(010) Hf2 N2 Ti1 surface (C2/m, #12) by RPBE => adsorption energy of H by RPBE -0.81 eV
(2$\bar{1}$0) Ga5 Sb3 Sn1 Te1 surface (P1, #1) by r2SCAN+rVV10 => surface energy 0.68 J/m²
F48 Ge7 Rh1 Sn8 (Fmmm, #69) by r2SCAN0 (remark: the magnetic order is undecided) => largest atomic moment 0.64 μB, magnetisation 0.01 T
Se1 Sn2 Te2 (R$\bar{3}$m, #166) by HSE => computed band gap 0.00 eV
Sb3 Si1 Zr2 (P$\bar{4}$m2, #115) by r²SCAN => computed band gap 0.00 eV
N4 Y1 Zr5 (C2/m, #12), dilute V impurity by r²SCAN => heat of solution of V 1.10 eV, heat of solution of V at saturation 1.10 eV, change of volume by one atom of V -6.5 Å³
Ca8 Mn8 O32 Si7 V1 (Cm, #8) by HSE => volume 12.9 Å³ per atom
Ag2 Hg1 S2 Si1 Te2 (C2, #5) by HSE => computed least direct gap 1.30 eV, computed band gap with spin-orbit coupling 1.14 eV
uranyl divanadate (P2$_1$/c, #14) by HSE => formation energy -2.91 eV per atom
ZnIn2SnO6 (R3) by r²SCAN => computed least direct gap 1.96 eV
Hg2Ge2AsP3 (C2), chlorine interstitial by the study of a defect (r2SCAN, against HSE06's band edges) => defect's formation energy in mid-gap, under the growth that favours it 2.59 eV, interstitial's formation energy in mid-gap, from its element 0.87 eV
Y2O2(CN2) (P-3m1) by HSE => computed least direct gap 5.21 eV, computed band gap with spin-orbit coupling 5.20 eV, density 4.28 g/cm³, energy above competing phases -58 meV/atom
Ni2 P2 Y1 (I4/mmm, #139) by r²SCAN => density 6.40 g/cm³, energy above competing phases -9 meV/atom, cohesive energy 5.13 eV/atom, states at Fermi level 0.30 per eV per atom
Fe8 Ir1 (I4/mmm, #139) by r²SCAN => net magnetic moment 2.50 μB per atom
ScPd2 (Fddd), (001) surface by r²SCAN => adsorption energy of whole N2 in r2SCAN -0.35 eV
Lu2 O5 Zr1 (P1, #1), neutral lutetium vacancy defect (Vac$_\text{Lu}$), in the lutetium-rich limit by r²SCAN => formation energy 12.20 eV
(40$\bar{1}$) Ge5 Pt2 surface (C2/c, #15) by r²SCAN (remark: perhaps lowered by a distortion) => surface energy 0.70 J/m²
(011) As2 Fe1 V1 surface (Pmc2$_1$, #26) by r²SCAN => adsorption energy of H by r2SCAN -0.59 eV, adsorption energy of OH by r2SCAN -1.775 eV, adsorption energy of H less that of OH by r2SCAN 1.19 eV
HoCr2Ge2C (P4/mmm) by r²SCAN (remark: 4f moments left out) => largest atomic moment 1.57 μB, magnetisation 0.00 T, size of the spin polarisation at Fermi level 0.00 %, lead of parallel spins over the best other order -21 meV per magnetic atom
Ag1 As16 Ba12 Na15 (Cm, #8) by r2SCAN+rVV10 => shear modulus 25 GPa, Young's modulus 61 GPa
Co1 Li1 N1 (Pmma, #51) by r²SCAN => shear modulus 62 GPa, Young's modulus 151 GPa
Cu3 Ti2 (I4/mmm, #139) by r²SCAN => shear modulus 54 GPa, Young's modulus 145 GPa
Fe1 Mn4 Si3 (P$\bar{3}$1m, #162) by r²SCAN => density 6.00 g/cm³, energy above competing phases -10 meV/atom, cohesive energy 4.33 eV/atom, states at Fermi level 0.43 per eV per atom
Al1 Cd1 Sb1 Te1 (R3m, #160) by the study of doping limits (r2SCAN, against HSE06's band edges) => n-type doping limit below the conduction-band bottom 0.269 eV, p-type doping limit above the valence-band top 0.26 eV